Computed values

Crystal & Symmetry & Case & Method & Remark & E$_{surf}$ [J/m²] \\
\hline
Sn$_{6}$GaIn$_{8}$ & R-3 & (10-11) surface plane, 13.6 Å thick film & HISS & doubtful: it includes the strain energy of another functional's geometry & 0.3 \\
ScRhPtIn & I-4m2 & (100) surface, 6.4 Å film & r²SCAN+D3(BJ)-ATM & doubtful: it includes the strain energy of another functional's geometry & 1.8 \\
LaSrAsS & R3m & (11-20) surface plane, 8.6 Å thick film & N12-SX & doubtful: it includes the strain energy of another functional's geometry & 0.9 \\
InCr$_{2}$Cl$_{6}$ & P-31m & (11-20) surface plane, 12.4 Å thick film & DFT (PBEsol) & - & 0.2 \\
Al$_{6}$FeGe$_{2}$ & P-62m & (10-10) surface plane, 11.7 Å thick film & PET-OMat-S (machine-learned potential) & - & 0.6 \\
AgPt$_{2}$Ru$_{3}$ & Cm & (010) surface plane, 5.4 Å thick film & mBEEF & doubtful: it includes the strain energy of another functional's geometry & 2.1 \\
BaSrSi & Pnma & (100) surface, 12.6 Å film & BLYP & - & 0.4 \\
NiTiP & Pnma & (001) surface plane, 3.4 Å thick film & WC & doubtful: it includes the strain energy of another functional's geometry & 2.6 \\
CaZnAs & C2/m & (010) surface, 6.3 Å film & DFT (r2SCAN) & - & 0.7 \\
GaHf$_{3}$N & Cmcm & (110) surface plane, 6.4 Å thick film & hybrid DFT (HSE06) & doubtful: it includes the strain energy of another functional's geometry & 2.3 \\
Al$_{2}$NiSr & R-3m & (11-20) surface plane, 10.4 Å thick film & OFR2 & doubtful: it includes the strain energy of another functional's geometry & 1.1 \\
ordered Ba$_{0.2}$Sr$_{0.8}$O & C2/m & (010) surface plane, 3.7 Å thick film & r²SCAN+D4 & - & 1.0 \\
Mo$_{5}$Nb$_{2}$Ta & I4/mmm & (100) surface plane, 9.0 Å thick film & rMS-RPBEl & doubtful: it includes the strain energy of another functional's geometry & 2.8 \\
CuPt$_{2}$ & I4/mmm & (001) surface plane, 16.7 Å thick film & DFT (r2SCAN) & - & 2.0 \\
ZnCu$_{2}$RuY$_{4}$ & R-3m & (11-20) surface plane, 7.3 Å thick film & r²SCAN+D3(BJ) & doubtful: it includes the strain energy of another functional's geometry & 1.4 \\
SnCd$_{4}$S$_{5}$ & I4/mmm & (100) surface plane, 7.7 Å thick film & SOGGA & doubtful: it includes the strain energy of another functional's geometry & 0.5 \\
rock-salt AgCl & Fm-3m & (001) surface plane, 8.2 Å thick film & DFT (PBEsol) & - & 0.2 \\
SrRuFeO6 & P312 & (11-20) surface, 7.6 Å film & r²SCAN+rVV10 & - & 0.9 \\
ordered Sb$_{2}$Se$_{1.5}$Te$_{1.5}$ & Immm & (010) surface plane, 9.1 Å thick film & hybrid DFT (HSE06) & doubtful: it includes the strain energy of another functional's geometry & 0.1 \\
Mg5Pt6In & Immm & (001) surface, 12.5 Å film & optPBE-vdW & - & 1.5 \\
ordered Ta$_{0.25}$Nb$_{0.75}$O$_{2}$ & Immm & (001) surface plane, 10.5 Å thick film & hybrid DFT (HSE06) & doubtful: it includes the strain energy of another functional's geometry & 1.1 \\
ordered Cd$_{0.5}$Hg$_{0.5}$S$_{0.25}$Se$_{0.75}$ & P3m1 & (11-20) surface plane, 4.3 Å thick film & DFT (r2SCAN) & - & 0.2 \\
fergusonite NbGdO$_{4}$ & - & (110) surface plane, 14.4 Å thick film & DFT (r2SCAN) & - & 1.2 \\
Al$_{3}$Au$_{2}$NiZrSc$_{2}$ & Amm2 & (010) surface plane, 6.2 Å thick film & DFT (r2SCAN) & - & 1.7 \\
NiSrF$_{6}$ & R-3m & (11-20) surface plane, 7.1 Å thick film & DFT (r2SCAN) & - & 0.3 \\
Ti$_{3}$Zr$_{3}$Ge$_{2}$Si & P-62m & (10-10) surface plane, 12.1 Å thick film & DFT (r2SCAN) & - & 2.3 \\
Zn$_{5}$Cu$_{4}$Rh & P4/mmm & (101) surface plane, 11.6 Å thick film & HSEsol & doubtful: it includes the strain energy of another functional's geometry & 1.8 \\
SnIn & Pmmn & (001) surface plane, 6.7 Å thick film & DFT (PBEsol) & - & 0.4 \\
Zr2ZnAl & Amm2 & (010) surface, 5.0 Å film & r²SCAN+rVV10+SOC & doubtful: it includes the strain energy of another functional's geometry & 2.0 \\
GaPt$_{6}$Ba$_{2}$As & R-3m & (11-20) surface plane, 13.4 Å thick film & PET-OMat-S (machine-learned potential) & - & 0.8 \\
Ni$_{3}$La$_{2}$Si$_{2}$ & C2/m & (110) surface plane, 10.4 Å thick film & DFT (r2SCAN) & - & 1.3 \\
ordered Hg$_{0.25}$Zn$_{0.75}$Se & P3m1 & (11-20) surface plane, 4.1 Å thick film & DFT (PBEsol) & - & 0.2 \\